DFT results

PdCoLaSb2(110) slab [P4/nmm, tetragonal], 9.0 Å slab | r²SCAN+rVV10 | DOS within ~0.2 eV of E_F 0.626 states/eV per atom
ZnMgSiO4 [Pmc21, orthorhombic], neutral Mg vacancy (V_Mg), 28-atom supercell, referenced to the pure elements | PET-OMat-S+D3(BJ) (machine-learned potential) | energy of formation 7.22 eV
ordered Mg0.25Zn0.5Hg0.25S0.25Te0.75 [Pm, monoclinic] | SOGGA | V/N 28.0 Å³/atom
SnSrNa2Cl6 [R3, rhombohedral] | DFT-HSE06 | calculated widest DOS gap near the Fermi level E_F 4.717 eV | calculated energy separation between the highest filled and lowest empty states 4.717 eV
CoIr2, (110) film, approx. thickness: 9 Å, orientation: {100} (parent cubic basis), substitution: Fe for outermost Co | DFT-HSE06 | net magnetic moment μ 0.68 μ_B/atom
V2Sc2O7(010) slab [C2/m, monoclinic], 13.3 Å slab | r²SCAN+D3(BJ) | electron affinity 3.33 eV
Ni5Pt4Mn [P4/m, tetragonal] | EV93 | DOS within ~0.2 eV of E_F 1.115 states/eV per atom | degree of spin polarisation around E_F -54.30 % | maximum local spin moment 3.569 μB
ilmenite-type ZnGeO3 [R-3], (10-11) surface, 4.1 Å film | r²SCAN+D3(BJ) | surface formation energy 1.10 J/m^2
MgRb2HF3(100) slab [Immm, orthorhombic], 6.1 Å slab | DFT-HSE06 | ionization energy 5.31 eV
SrCa2Zn2, (100) film, about 9 Å thick (on the ordered crystal's own axes), with Ba for the outermost Ca | GAM (remark: doubtful) | DOS within ~0.2 eV of E_F 0.971 states/eV per atom
HPbOI [C2/m], sheet, 1 layer | DFT (LDA) | cleavage energy 0.48 J/m^2
ordered Cs0.25K0.25Na2.5As [C2/m, monoclinic] | DFT-r2SCAN (remark: doubtful: the gap is so narrow that the bands may be inverted) | direction-averaged hole mass m_h (harmonic mean) 0.211 m_0
stannite-type CdCu2GeTe4, Ca dopant on a Cu site (Ca_Cu), 1 out of 8 | DFT-r2SCAN | substitutional energy -1.71 eV
B4P2AsSb [Cm], (010) surface, 8.4 Å film | DFT-HSE06 | calculated energy band gap 1.14 eV
IrMn2N [P-6m2, hexagonal], Zn dopant on a Mn site (Zn_Mn), 1 out of 18 | DFT-r2SCAN (remark: doubtful: the cells may be in different spin or electronic states, so their differences needn't come from the stated change) | substitutional energy -6.43 eV
Mg2SnSiAs4 [I-4], (100) surface, 9.0 Å film | DFT (LDA) | electron affinity 3.99 eV